## AlFe₃ (I4/mmm), Ge-for-Al substitution (Ge_Al), 1 in 8
DFT (PBEsol) results
a: 3.985 Å
unit-cell parameter c: 11.39 Å
average distance from the dopant site to its 8 nearest neighbors: 2.425 Å
relative change in mean atomic volume: -0.143 %

## Ca₃PtZn₃ (P-1)
DFT (r2SCAN) results
a: 4.233 Å
b lattice parameter: 5.776 Å
unit-cell parameter c: 14.64 Å

## AgRh₂Si (P4/mmm), Al-for-Si substitution (Al_Si), 1 in 8
DFT (r2SCAN) results
a: 2.880 Å
unit-cell parameter c: 6.800 Å
average distance from the dopant site to its 8 nearest neighbors: 2.505 Å
relative change in mean atomic volume: 0.273 %

## AuCsH₃N (C2/c)
DFT (r2SCAN) results
a: 7.628 Å
b lattice parameter: 7.003 Å
unit-cell parameter c: 16.61 Å

## PtS₆Ta₂ (C2/m)
r2SCAN+D3(BJ) results
a: 11.88 Å
b lattice parameter: 3.273 Å
unit-cell parameter c: 9.945 Å
density: 7.149 g/cc
average nearest-neighbour interatomic distance: 2.397 Å
avg. distance from Pt to its 4 NNs: 2.333 Å

## HfS₃ (P2₁/m), Si-for-S substitution (Si_S) (site 3 of 3), 1 in 24
r2SCAN+D3(BJ) results
a: 5.111 Å
b lattice parameter: 3.592 Å
unit-cell parameter c: 8.988 Å
average distance from the dopant site to its 4 nearest neighbors: 2.776 Å
relative change in mean atomic volume: 0.539 %

## chalcopyrite As₂CdGe
DFT (r2SCAN) results
a: 5.984 Å
unit-cell parameter c: 11.31 Å
density: 5.494 g/cc
average nearest-neighbour interatomic distance: 2.498 Å
avg. distance from Cd to its 4 NNs: 2.649 Å
experiment: a = 5.943, c = 11.217 Å (tetragonal), density = 5.6 g/cm³ (chalcopyrite, pycnometric)

## Ge₂Ru₇Si₅ (P4/mmm), Ga-for-Si substitution (Ga_Si) (site 2 of 3), 20% Ga
DFT (r2SCAN) results
a: 2.945 Å
unit-cell parameter c: 20.77 Å
average distance from the dopant site to its 8 nearest neighbors: 2.620 Å
relative change in mean atomic volume: 1.048 %

## CSV₂ (P6₃/mmc), Mg-for-vanadium substitution (Mg_V), 1 in 16
DFT (PBEsol) results
a: 3.094 Å
unit-cell parameter c: 10.65 Å
average distance from the dopant site to its 3 nearest neighbors: 2.154 Å
relative change in mean atomic volume: 1.294 %

## Au₂CuSn₃ (P2₁/m), Pt-for-Cu substitution (Pt_Cu), 1 in 4
DFT (PBEsol) results
a: 4.218 Å
b lattice parameter: 5.438 Å
unit-cell parameter c: 11.35 Å
average distance from the dopant site to its 8 nearest neighbors: 2.739 Å
relative change in mean atomic volume: 0.374 %

## Pd3Au4Cu (C2/m)
DFT (r2SCAN) results
a: 8.713 Å
b lattice parameter: 4.055 Å
unit-cell parameter c: 8.078 Å

## langasite-type Ba₃Fe₃NbO₁₄Si₂, B-for-Si substitution (B_Si), 1 in 4
DFT (r2SCAN) results
remark: not the ground state
a: 8.495 Å
unit-cell parameter c: 5.236 Å
average distance from the dopant site to its 4 nearest neighbors: 1.501 Å
relative change in mean atomic volume: -1.990 %

## AsGaInSb (P4mm)
DFT (r2SCAN) results
a: 3.862 Å
unit-cell parameter c: 6.969 Å
density: 6.090 g/cc
average nearest-neighbour interatomic distance: 2.657 Å
min. internuclear distance: 2.597 Å

## Fe₃Pd₁₃ (Amm2), Pt-for-Pd substitution (Pt_Pd) (site 3 of 7), 1 in 26
DFT (r2SCAN) results
a: 7.696 Å
b lattice parameter: 7.668 Å
unit-cell parameter c: 7.902 Å
average distance from the dopant site to its 12 nearest neighbors: 2.758 Å
relative change in mean atomic volume: 0.077 %

## α-Bi₈K₂Se₁₃, I-for-Se substitution (I_Se) (site 4 of 7), 1 in 26
DFT (r2SCAN) results
a: 4.266 Å
b lattice parameter: 12.37 Å
unit-cell parameter c: 13.86 Å
average distance from the dopant site to its 3 nearest neighbors: 3.213 Å
relative change in mean atomic volume: 2.129 %

## MgV2O4 (I41/amd), Ta substituting for V, 1 in 8
DFT (r2SCAN) results
a: 5.949 Å
unit-cell parameter c: 8.560 Å
average distance from the dopant site to its 6 nearest neighbors: 2.005 Å
relative change in mean atomic volume: 2.922 %